* diamond cubic Si (No. 227), C_{i}-In_{Si} complex, total magnetic moment 1 μB for q = 0 and 0 μB for q = -1: DD-r2SCAN ΔQ (0/-1) 0.95 amu^½ Å, largest atom displacement on changing charge state, 0/-1 0.08 Å
* 4H-SiC (P63mc), Mg on Si's site next to interstitial C, on the quasi-cubic site of Si, net spin 0 μB at charge 0 and 1 μB at charge -1: DD-r2SCAN ΔQ (0/-1) 2.44 amu^½ Å, largest atom displacement on changing charge state, 0/-1 0.51 Å
* ferroelectric orthorhombic HfO2, point defect C_{O}, O site with 4 Hf ligands, mean bond length 2.18 Å, net spin moment 0 μB when the charge is +2 and 1 μB when it is +1, metastable geometry at charge +1: r2SCAN meta-GGA (remark: it has rearranged away from the named sites) ΔQ (+2/+1) 3.38 amu^½ Å, largest atom displacement on changing charge state, +2/+1 0.16 Å
* corundum (Al2O3), v_{O}-F_{O} complex, total magnetic moment 0 μB for q = -1 and 1 μB for q = -2: HISS (remark: the same atoms are lower as another defect) ΔQ (-1/-2) 1.97 amu^½ Å, largest atom displacement on changing charge state, -1/-2 0.22 Å
* wurtzite GaN (P63mc), interstitial Ta, net spin 1 μB at charge +2 and 0 μB at charge +1, in a metastable form at charge +1: HISS (remark: the same atoms are lower as another defect) ΔQ (+2/+1) 5.44 amu^½ Å, largest atom displacement on changing charge state, +2/+1 0.47 Å
* wurtzite AlN (P63mc), W on Al's site, net spin 3 μB at charge 0 and 4 μB at charge -1: HSE06 hybrid DFT (remark: the spin is unsure) ΔQ (0/-1) 2.78 amu^½ Å, largest atom displacement on changing charge state, 0/-1 0.18 Å
* InGaZnO4 (No. 10), H_{i}-v_{In} complex, cation-ordered model, 6-fold O-coordinated In site, mean neighbour distance 2.19 Å, spin moment 1 μB at charge +1 and 0 μB at charge 0: r2SCAN meta-GGA (remark: one charge is never the lowest (negative U); the spin is unsure) ΔQ (+1/0) 3.51 amu^½ Å, largest atom displacement on changing charge state, +1/0 0.34 Å
* α-quartz SiO2 (P3221), C on O's site next to a vacancy of O, net spin 1 μB at charge +1 and 2 μB at charge 0: HSE06 hybrid DFT (remark: the spin is unsure) ΔQ (+1/0) 3.62 amu^½ Å, largest atom displacement on changing charge state, +1/0 0.59 Å
* rutile TiO2, point defect Tc_{Ti}, total magnetic moment 2 μB for q = -1 and 3 μB for q = -2: DD-r2SCAN (remark: depends on the cell's size) ΔQ (-1/-2) 1.88 amu^½ Å, largest atom displacement on changing charge state, -1/-2 0.09 Å
* diamond-cubic Ge (No. 227), Bi_{Ge}-As_{Ge} complex, total magnetic moment 0 μB for q = +2 and 1 μB for q = +1: HSE06 hybrid DFT (remark: one charge is never the lowest (negative U); the pair isn't bound at some charges) ΔQ (+2/+1) 2.69 amu^½ Å, largest atom displacement on changing charge state, +2/+1 0.18 Å
* beta-Ga2O3, point defect Ir_{Ga}, 6-fold O-coordinated Ga site, mean distance 2.00 Å, total magnetic moment 1 μB for q = +1 and 0 μB for q = 0: HISS ΔQ (+1/0) 1.30 amu^½ Å, largest atom displacement on changing charge state, +1/0 0.09 Å